ωB97M-V//r2SCAN+rVV10 predicts that aniline adsorbed on β-Si3N4(0001) with 6.0 OH and 6.0 NH per nm² (not dissociated, surface concentration 0.67E14 cm-2) (remark: not checked against measurements; the surface is metastable, as it has a lower form) has an adsorption energy, defined as E(adsorbate/surface) − E(surface) − E(free adsorbate) of -0.80 eV.